Within r2SCAN, Ag in an interstitial position in 4H-SiC (P6₃mc) is found to have a distance from the Ag atom to its nearest neighbour, C (charge +2) of 1.94 Å and a distance from the Ag atom to its nearest neighbour, C (charge +1) of 1.95 Å.
Within HSE06, a substitutional Ag atom in C (Fd3̄m) is found to have a distance from the Ag atom to its nearest neighbour, C (charge -1) of 1.87 Å, a displacement of the Ag atom from the lattice site (charge -1) of 0.08 Å, a distance from the Ag atom to its nearest neighbour, C (charge -2) of 1.89 Å and a displacement of the Ag atom from the lattice site (charge -2) of 0.05 Å.